1. As dangling bond backed by one each of As, Ga and In, with an S atom added, near the interface of Al2O3 on As-terminated In0.5Ga0.5As(001), 0.9 Å into the In0.5Ga0.5As from interface 1, the upper As-terminated (001) face of In0.5Ga0.5As against Al2O3: HISS (remark: one site in one model; one charge is only metastable; a lower structure may be missing; the passivant also bonds to other atoms; includes a wider rearrangement of the stack; the same calculation in HSE06 missed its lab check) thermodynamic charge-state transition energy (+1/0) from the valence band top of In0.5Ga0.5As -0.07 eV, thermodynamic charge-state transition energy (+1/-1) from the valence band top of In0.5Ga0.5As -0.11 eV, thermodynamic charge-state transition energy (0/-1) from the valence band top of In0.5Ga0.5As -0.15 eV